The C_Ni–O_Ni defect pair, with both C and O off-center, in NiAl (space group Pm-3m, No. 221) (CsCl-type structure, 108-site supercell, pair separation 2.76 Å (ideal site separation 2.86 Å), 2 shared host neighbours, C coordinated by 1 Ni and 4 Al, O by 4 Al and 1 Ni) was studied in r²SCAN, where its shortest O-Al distance equals 1.97 Å and its displacement of O off the lattice site equals 1.20 Å.